formula, case, method, remark, thermochemical threshold energy at 0 K [eV]
gas-phase dissociative electron attachment e⁻ + MoMeCl4 → MoMeCl3 + Cl⁻, -, CCSD(T)//ωB97X-D3(BJ), not checked against measurements; some of this molecule's thresholds have a large triples correction, -1.38
As(OH)(g) + e⁻ → As(g) + OH⁻(g), -, ωB97M-V//ωB97X-D3(BJ), not checked against measurements, 1.53
gas-phase ion-pair formation e⁻ + Zr(NMe2)2(OH)2 → Zr(NMe2)(OH)2⁺ + NMe2⁻ + e⁻, -, r2SCAN-D4//ωB97X-D3(BJ), not checked against measurements, 8.90
gas-phase dissociative ionization e⁻ + SiMeI2 → SiMeI⁺ + I + 2 e⁻, -, PBE0-D3(BJ)//ωB97X-D3(BJ), not checked against measurements, 10.28
the gas-phase dissociative electron attachment e⁻ + FNO2 → FNO + O⁻, -, ωB97M-V//ωB97X-D3(BJ), not checked against measurements, 1.39
gas-phase dissociative ionization e⁻ + Rh(OMe) → Rh⁺ + OCH3 + 2 e⁻, -, r2SCAN-D4//ωB97X-D3(BJ), not checked against measurements; an atom's spin-orbit lowering may be too small, 10.22
dissociative electron capture by gaseous In(SH)2 to form the In(SH)⁻ anion and neutral SH, -, B2GP-PLYP-D3(BJ)//ωB97X-D3(BJ), not checked against measurements, 0.92
the gas-phase dissociative electron attachment e⁻ + Pt(CO)2(CNMe) → Pt(CO)(CNMe)⁻ + CO, CNMe: methyl isocyanide, r2SCAN-D4//ωB97X-D3(BJ), not checked against measurements, 0.26
the gas-phase dissociative electron attachment e⁻ + BMe2(PH3) → BMe(PH3) + CH3⁻, -, CCSD(T)//ωB97X-D3(BJ), not checked against measurements; a ground state's spin is unsure, 3.86
dissociative ionization of gas-phase HNCO by electron impact to give HNC⁺ + O + 2e⁻, parent molecule: isocyanic acid, ωB97M-V//ωB97X-D3(BJ), -, 17.95
gas-phase dissociative ionization e⁻ + SiMe2F → SiMeF⁺ + CH3 + 2 e⁻, -, ωB97M-V//ωB97X-D3(BJ), not checked against measurements, 11.01
gas-phase ion-pair formation e⁻ + Hf(NMe2)2(OMe) → Hf(NMe2)2⁺ + OCH3⁻ + e⁻, -, ωB97M-V//ωB97X-D3(BJ), not checked against measurements, 9.24
ionizing electron–molecule collision e + Au(C2H4) → C2H4 + Au⁺ + 2e in the gas phase, -, B2GP-PLYP-D3(BJ)//ωB97X-D3(BJ), not checked against measurements, 9.79
dissociative electron attachment to gas-phase InClI yielding InI⁻ + Cl, -, ωB97M-V//ωB97X-D3(BJ), not checked against measurements, 1.37
gas-phase dissociative ionization e⁻ + AlMe3(OMe2) → AlMe2(OMe2) + CH3⁺ + 2 e⁻, -, B2GP-PLYP-D3(BJ)//ωB97X-D3(BJ), not checked against measurements, 13.40
dissociative electron attachment to gas-phase CF2ClBr yielding CFClBr⁻ + F, -, CCSD(T)//ωB97X-D3(BJ), not checked against measurements, 2.62
dissociative electron capture by gaseous CH2FCH2 to form the CH2F⁻ anion and neutral CH2, parent molecule: 2-fluoroethyl radical, r2SCAN-D4//ωB97X-D3(BJ), not checked against measurements, 4.08
gas-phase dissociative ionization e⁻ + AlH(SiMe3) → AlH⁺ + SiMe3 + 2 e⁻, -, PBE0-D3(BJ)//ωB97X-D3(BJ), not checked against measurements, 9.77
dissociative ionization of gas-phase ZrCl4(PH3) by electron impact to give ZrCl3(PH3)⁺ + Cl + 2e⁻, -, r2SCAN-D4//ωB97X-D3(BJ), not checked against measurements, 11.14
gas-phase ion-pair formation e⁻ + Sr(C5Me5) → Sr⁺ + C5Me5⁻ + e⁻, -, r2SCAN-D4//ωB97X-D3(BJ), not checked against measurements, 7.03
gas-phase dissociative electron attachment e⁻ + dmbd → CH3CCH2⁻ + CH3CCH2, "parent molecule: 2,3-dimethyl-1,3-butadiene", r2SCAN-D4//ωB97X-D3(BJ), not checked against measurements, 3.80
the gas-phase dissociative ionization e⁻ + InH(NMe2) → InH + NMe2⁺ + 2 e⁻, -, r2SCAN-D4//ωB97X-D3(BJ), "not checked against measurements; a ground state's spin is unsure; the ion is taken intact, though it has a lower isomer", 9.70
gas-phase electron-impact dissociative ionization RuO2F + e⁻ → O⁺ + RuOF + 2e⁻, -, PBE0-D3(BJ)//ωB97X-D3(BJ), not checked against measurements; a ground state's spin is unsure, 18.44
gas-phase dissociative ionization e⁻ + HfEt(NMe2)3 → HfEt(NMe2)2 + NMe2⁺ + 2 e⁻, -, r2SCAN-D4//ωB97X-D3(BJ), "not checked against measurements; a ground state's spin is unsure; the ion is taken intact, though it has a lower isomer", 12.56
gas-phase dissociative ionization e⁻ + Si(OMe)(OEt) → Si(OMe)⁺ + OEt + 2 e⁻, -, CCSD(T)//ωB97X-D3(BJ), not checked against measurements; a structure keeps a stray imaginary mode, 11.02
dissociative electron attachment to gas-phase WI6 yielding WI5⁻ + I, -, r2SCAN-D4//ωB97X-D3(BJ), not checked against measurements; the neutral has a lower form, -2.56
the gas-phase dissociative ionization e⁻ + SnCl(NH2)3 → SnCl(NH2)2⁺ + NH2 + 2 e⁻, -, PBE0-D3(BJ)//ωB97X-D3(BJ), not checked against measurements, 10.26
gas-phase dissociative ionization e⁻ + MoCpCl(CO)2 → MoCp(CO)2⁺ + Cl + 2 e⁻, -, B2GP-PLYP-D3(BJ)//ωB97X-D3(BJ), not checked against measurements; a ground state's spin is unsure, 11.03
"process e⁻ + NH2I → NHI⁻ + H (DEA, gas phase, product anion as loosely associated fragments)", -, PBE0-D3(BJ)//ωB97X-D3(BJ), not checked against measurements; a ground state's spin is unsure, 2.32
dissociative electron attachment to gas-phase Ti(SH)2 forming SH⁻ and Ti(SH), -, ωB97M-V//ωB97X-D3(BJ), not checked against measurements, 1.48
gas-phase electron-impact dissociative ionization IrOBr2 + e⁻ → Br⁺ + IrOBr + 2e⁻, -, CCSD(T)//ωB97X-D3(BJ), "not checked against measurements; some of this molecule's thresholds have a large triples correction; includes a large, rough spin-orbit shift; spin-contaminated", 14.10
Ca⁺ + O + 2e⁻ channel of gas-phase CaO electron ionization, -, PBE0-D3(BJ)//ωB97X-D3(BJ), not checked against measurements, 10.09